Simulation summary

HSE06 on r²SCAN geometries run on α-Ga2O3 (R-3c) with Nb on 3.12% of the Ga sites (1.3×10²¹ cm⁻³), periodic array of neutral dopants, at the undoped r2SCAN lattice, no spin-orbit coupling (remark: not checked against measurements) finished: calculated average energy of the spin-majority Nb d gap state, referenced to the valence-band maximum = 4.21 eV, calculated lower edge of the majority-spin in-gap Nb d band relative to the VBM = 4.20 eV, calculated E_top(Nb d, majority spin, in gap) − E_VBM = 4.22 eV, filling of the majority-spin Nb d level in the gap = 100 %, PDOS weight on Nb of the majority-spin Nb-d in-gap state = 80 %
TASK on r²SCAN geometries run on Nb-doped MgZnO2 (Pmc2₁), 6.25% Nb_Zn, 1.3×10²¹ cm⁻³, ordered alloy phase, periodic dopants in the neutral charge state, undoped r2SCAN lattice vectors, spin-orbit effects omitted (remark: not checked against measurements) finished: calculated average energy of the spin-majority Nb d gap state, referenced to the valence-band maximum = 3.27 eV, calculated lower edge of the majority-spin in-gap Nb d band relative to the VBM = 3.27 eV, calculated E_top(Nb d, majority spin, in gap) − E_VBM = 3.28 eV, filling of the majority-spin Nb d level in the gap = 100 %, PDOS weight on Nb of the majority-spin Nb-d in-gap state = 81 %